In3Al3Sb5As (P3m1)
functional: r²SCAN
remark: without LO-TO splitting
top zone-centre optical mode: 346 cm-1

YAgSn (#187)
functional: PET-OMAD-S (machine-learned potential)
volume: 22.9 Å^3/atom